When one impact of a neutral 5 eV H atom on amorphous SiO2 slab bearing 1.4 free OH groups per square nanometer (incident along the normal, aimed at a point 0.1 Å from the highest Si atom, on a line that passes 1.28 Å from O at the top and 1.96 Å from H 0.1 Å above the top, slab at 0 K, depths below the host's highest atom, negative above it) is calculated with r2SCAN molecular dynamics (remark: one trajectory, not a mean; a learned potential made the glass), the distance from the projectile to the nearest atom at 0.3 fs is 2.82 Å, the distance from the projectile to the nearest atom at 2.3 fs is 2.28 Å, the distance from the projectile to the nearest atom at 4.4 fs is 1.80 Å, the distance from the projectile to the nearest atom at 6.6 fs is 1.46 Å, the distance from the projectile to the nearest atom at 9.4 fs is 1.13 Å and the distance from the projectile to the nearest atom at 10.3 fs is 1.21 Å.
When an O atom (bonded to 4 In; 3.02 Å from the defect) at an O vacancy (charge 0; the missing O was bonded to 3 In; nearest metals In at 1.5 Å, In at 1.8 Å, In at 3.0 Å, In at 3.6 Å and In at 3.7 Å) in In2O3 with an amorphous structure is calculated with LAK on r2SCAN geometries (remark: such values missed their lab check; a learned potential made the glass), the ¹⁷O quadrupole coupling constant (C_Q) is -2.37 MHz.
When H_i in a-InGaZnO4 (quench rate 270 K/ps) (structure 8, 168 atoms per cell, EF = EC, μ = ½E(H2)) is calculated with HSE06 (relaxed in HSE06) (remark: a learned potential made the glass; not checked against measurements), the formation energy at the most stable site in charge state +1 is -0.91 eV and the minimum formation energy across sites in the -1 charge state, excluding non-hydride configurations at -1 is 0.69 eV.
When the gas-phase dissociative ionization e⁻ + AlEtCl → AlCl + C2H5⁺ + 2 e⁻ is calculated with ωB97M-V//ωB97X-D3(BJ) (remark: not checked against measurements), the thermodynamic energy threshold E_thr at 0 K is 9.08 eV.